DFT results

At the HSE06 at r²SCAN's lattice level, the Cl$_{O}$ defect in corundum (aluminium oxide) (charge state +1, C2 symmetry) shows a mean distance from Cl to 2 Al neighbours (for the defect's Cl) of 2.128 Å.